compound  case  functional  remark  result
clean (110) surface of tungsten  NH3 adsorbed on a full inhibitor layer of aniline (bound by aniline → C6H6N* + ½ H2; 2.0 per nm²), A = 1.48 nm² per cell  r²SCAN+rVV10  the reference surface relaxed to a lower form  shortest N–W distance between the molecule and the surface (N in the molecule, W in the surface) 2.30 Å; shortest H–N distance between the molecule and the surface (H in the molecule, N in the surface) 2.10 Å; adsorbate net charge from Bader analysis 0.04 e
amorphous WO3 with 4.1 OH per nm² (a model of tungsten's native oxide)  (ethylcyclopentadienyl)(pyrrolyl)ruthenium adsorbed, 1.46 nm² cell  r²SCAN+rVV10  one patch of a glass that a learned potential made  shortest N–W distance between the molecule and the surface (N in the molecule, W in the surface) 2.28 Å; adsorbate net charge from Bader analysis 0.17 e
bare WC(0001), ending in W  tetrakis(dimethylamido)hafnium adsorbed, A = 0.88 nm² per cell  r²SCAN+rVV10  -  shortest N–W distance between the molecule and the surface (N in the molecule, W in the surface) 2.34 Å; maximum Hf-N bond elongation upon adsorption 5 %; adsorbate net charge from Bader analysis -0.39 e